With r2SCAN, we obtain for Ca₂AgCd₃As₄ [Pm] a net moment of 0.00 μB per atom. With r2SCAN+rVV10, we obtain for Ba6Al2Se9 [I4/m] a net moment of 0.00 μB per atom. With r2SCAN, we obtain for YZr₂NbSnC₃ [P6₃mc] a net moment of 0.00 μB per atom. With r2SCAN, we obtain for La₃Ni₂RuAl₃ [P-62m] a net moment of 0.00 μB per atom.